Simulation summary

We ran r2SCAN on Br substituting for S in Mg3SSeTe (space group Imm2) (1 in 5) and found that its cell parameter a is 4.312 Å, its unit cell dimension b is 4.323 Å, its c-axis lattice parameter is 17.92 Å, its mean distance between the dopant and its 4 nearest neighbours is 2.806 Å and its change in average atomic volume is 2.540 %.